Calculated properties

Crystal; Symmetry; Case; Method; Remark; Result
Cu₃Hf₂; P4/nmm; -; SevenNet-0 (machine-learned potential); -; "elastic constant C44 33.31 GPa; highest zone-centre vibration of the computed cell 205.2 cm⁻¹; Poisson's ratio (Hill average) 0.407; longitudinal speed of sound in a polycrystal 3.939 km/s; transverse speed of sound in a polycrystal 1.560 km/s; elastic Debye temperature 209.1 K"
CdZnSb₂P₂; Pm; superlattice, 2/2 stacking; DFT (PBEsol); -; "density 6.258 g/cm³; mean distance to the nearest neighbour 2.615 Å; lattice constant a 6.910 Å; lattice constant b 3.662 Å; lattice constant c 10.26 Å; β of the conventional cell 98.83 °"
ZnCoSc; Imma; -; MGGAC; -; density of states within about 0.4 eV of the Fermi level 0.759 states/eV per atom
Mo₃Nb; P4/mmm; -; MACE-MPA-0 (machine-learned potential); -; volume 16.3 Å³ per atom
LiBS₂; I4̄2d; -; MS-PBEl; -; "hole mass (harmonic mean over directions) 0.517 m_e; median energy of the optical transitions 7.469 eV"
Eu₂RbKO₄; P2/m; superlattice, 1/1 stacking; r2SCAN meta-GGA; -; volume 17.5 Å³ per atom
LN-type SnZnO₃; -; -; HSE06 hybrid DFT; doubtful; hole mass (harmonic mean over directions) 2.405 m_e
LuYH₂ClI₃; P3m1; superlattice, 2/2 stacking; r2SCAN+D3(BJ); -; volume 24.2 Å³ per atom